Simulation summary

Task: estimate the r2SCAN result for NiPa₂Si₃ (space group No. 187).
Answer: magnetic moment 0.00 μB per atom

Task: estimate the r2SCAN result for rocksaline MgMoN₂.
Answer: shear modulus 204 GPa and Young's modulus 488 GPa

Task: estimate the r2SCAN result for magnesium indium sulfide (space group No. 91).
Answer: formation energy -1.04 eV per atom

Q: What does r2SCAN give for BNa₂Pt₂ (space group No. 55)?
A: The volume is 15.9 Å³ per atom.